First-principles data

With r2SCAN meta-GGA, we obtain for Cd3 S1 Te2 [P31m, trigonal] a mass density of 5.47 g/cm³, a formation energy with respect to competing phases of 31 meV atom⁻¹ and an energy of cohesion of 2.40 eV per atom.

With DFT (PBEsol), we obtain for Au1 N1 Ti3 [Pm-3m, cubic] a mass density of 8.62 g/cm³, a formation energy with respect to competing phases of -55 meV atom⁻¹ and a DOS(E$_{F}$) of 1.16 per eV per atom.

Calculations on N1 Nb1 [R-3m, rhombohedral] with DFT (PBEsol) yield a mass density of 8.47 g/cm³, a formation energy with respect to competing phases of 101 meV atom⁻¹ and a DOS(E$_{F}$) of 0.48 per eV per atom. In the lab, N1 Nb1 (δ, cubic, B1 (rock-salt), Fm-3m) shows a density of 8.47 g/cm³ (calculated from X-ray lattice constants).

Calculations on Hf2SnO2 [I4/mmm] with r2SCAN meta-GGA yield a mass density of 10.87 g/cm³, a formation energy with respect to competing phases of 151 meV atom⁻¹, an energy of cohesion of 6.62 eV per atom and a DOS(E$_{F}$) of 0.35 per eV per atom.

With r2SCAN meta-GGA, we obtain for Cr1 S3 Y1 [Pnma, orthorhombic] a mass density of 4.33 g/cm³, a formation energy with respect to competing phases of 33 meV atom⁻¹ and an energy of cohesion of 4.98 eV per atom.

With r2SCAN meta-GGA, we obtain for ordered Ba$_{0.5}$Sr$_{0.5}$F$_{2}$ [P4/mmm, tetragonal] a mass density of 4.64 g/cm³, a formation energy with respect to competing phases of 16 meV atom⁻¹ and an energy of cohesion of 5.42 eV per atom.

Calculations on Al1 Cl3 [R-3c, rhombohedral] with r2SCAN meta-GGA yield a mass density of 2.72 g/cm³, a formation energy with respect to competing phases of 147 meV atom⁻¹ and an energy of cohesion of 3.51 eV per atom. Experiment gives Al1 Cl3 (C2/m) a cohesive energy of 1395.6 kJ/mol, or 3.6161 eV per atom (298.15 K, enthalpy of atomisation at 298 K). Experiment gives Al1 Cl3 (D015, C2/m) a density of 2.44 g/cm³.

With r2SCAN+rVV10, we obtain for Br9 Cs3 Sb2 [P-3m1, trigonal] a mass density of 4.41 g/cm³, a formation energy with respect to competing phases of -34 meV atom⁻¹ and an energy of cohesion of 2.87 eV per atom.

Calculations on Ge2 Ir3 Te1 [P2$_{1}$/m, monoclinic] with r2SCAN+rVV10 yield a mass density of 13.08 g/cm³, a formation energy with respect to competing phases of 143 meV atom⁻¹, an energy of cohesion of 5.73 eV per atom and a DOS(E$_{F}$) of 0.41 per eV per atom.

Calculations on Be1 N1 O2 P1 [P2$_{1}$, monoclinic] with r2SCAN meta-GGA yield a mass density of 2.83 g/cm³, a formation energy with respect to competing phases of -27 meV atom⁻¹ and an energy of cohesion of 5.60 eV per atom.

With r2SCAN+rVV10, we obtain for O3 Pd1 Zn2 [Immm, orthorhombic] a mass density of 6.48 g/cm³, a formation energy with respect to competing phases of 193 meV atom⁻¹, an energy of cohesion of 3.85 eV per atom and a DOS(E$_{F}$) of 0.11 per eV per atom.

Calculations on K1 O6 Te1 V1 [Ima2, orthorhombic] with r2SCAN+U yield a mass density of 3.99 g/cm³.

With r2SCAN meta-GGA, we obtain for H1 Ir3 Sc1 [Pm-3m, cubic] a mass density of 16.52 g/cm³, a formation energy with respect to competing phases of 98 meV atom⁻¹, an energy of cohesion of 6.04 eV per atom and a DOS(E$_{F}$) of 0.60 per eV per atom.

Calculations on Au1 Si3 Sr2 [Fmmm, orthorhombic] with r2SCAN meta-GGA yield a mass density of 5.36 g/cm³, a formation energy with respect to competing phases of 6 meV atom⁻¹, an energy of cohesion of 4.19 eV per atom and a DOS(E$_{F}$) of 0.22 per eV per atom.

Calculations on B2 C4 Ca1 [Ama2, orthorhombic] with r2SCAN meta-GGA yield a mass density of 2.30 g/cm³ and an energy of cohesion of 6.74 eV per atom.

With r2SCAN+rVV10, we obtain for Pb12Bi2Se15 [Cmcm] a mass density of 8.09 g/cm³, a formation energy with respect to competing phases of 10 meV atom⁻¹ and an energy of cohesion of 3.48 eV per atom.